{"compound": "oxygen-vacancy–nitrogen complex near the interface of o-HfO2(100) grown on a-SiO2", "system": "within orthorhombic-phase HfO2 at a distance of 0.3 Å from interface 1", "method": "HISS", "remark": "one site in one model; shallow levels aren't counted; the defect moves or rebonds away from this site; includes a wider rearrangement of the stack; a more oxidized form may be more stable", "q_stable at EF = E_VBM of orthorhombic HfO2 [e]": 5, "preferred charge state with EF at the bottom of the conduction band of orthorhombic HfO2 [e]": -1}